Simulation summary

We ran kinetic Monte Carlo on the mean of r²SCAN and BEEF-vdW on the oxygen adlayer formed by exposing Mo(110) to 300 langmuirs of O₂ at 600 K and found that its Θ(O) is 1 ML.
We ran kinetic Monte Carlo on BEEF-vdW (VASP) on the O adlayer formed by exposing a monolayer of Pt on Ir(111) to 1000 langmuir of O₂ at 450 K and found that its Θ(O) is 0.00 ML.
We ran kinetic Monte Carlo on BEEF-vdW (VASP) on the O adlayer formed by exposing a monolayer of Ru on Re(0001) to 1000 langmuir of O₂ at 250 K and found that its Θ(O) is 0.72 ML.
When O/Ru(0001) (ε = +2%, 1000 L O₂ dosed at 600 K) is calculated with kinetic Monte Carlo on r²SCAN (VASP), the Θ(O) is 0.81 ML.
We ran kinetic Monte Carlo on BEEF-vdW (VASP, runs: 64) on the O adlayer formed by exposing a monolayer of Mo on W(110) to 1.38 langmuir of O₂ at 300 K and found that its Θ(O) is 0.35 ML.
We ran kinetic Monte Carlo on r²SCAN (VASP) on oxygen on Ti(0001), after 172 L of O2 at 400 K and found that its Θ(O) is 0.92 ML.
We ran kinetic Monte Carlo on r²SCAN (VASP) on the O adlayer formed by exposing a monolayer of Pd on Au(111) to 300 langmuir of O₂ at 600 K and found that its Θ(O) is 0.24 ML.
When the O adlayer formed by exposing a monolayer of Pd on Pt(111) to 100 langmuir of O₂ at 300 K is calculated with kinetic Monte Carlo on the mean of r²SCAN and BEEF-vdW (remark: a saddle wasn't confirmed), the Θ(O) is 0.06 ML.
We ran kinetic Monte Carlo on the mean of r²SCAN and BEEF-vdW on oxygen on a monolayer of Rh on Pt(111), after 30 L of O2 at 200 K and found that its Θ(O) is 0.70 ML.
We ran kinetic Monte Carlo on the mean of r²SCAN and BEEF-vdW on the oxygen adlayer formed by exposing Ta(110) to 3 langmuirs of O₂ at 350 K (remark: a saddle wasn't confirmed) and found that its Θ(O) is 0.31 ML.
When the oxygen adlayer formed by exposing Nb(110) to 3 langmuirs of O₂ at 350 K is calculated with kinetic Monte Carlo on BEEF-vdW (VASP), the Θ(O) is 0.51 ML.
When oxygen on Rh(111), after 4.6 L of O2 at 450 K is calculated with kinetic Monte Carlo on BEEF-vdW (VASP, hop ceiling: 5), the Θ(O) is 0.34 ML.
We ran kinetic Monte Carlo on the mean of r²SCAN and BEEF-vdW on the oxygen adlayer formed by exposing W(110) to 3 langmuirs of O₂ at 350 K and found that its Θ(O) is 0.30 ML.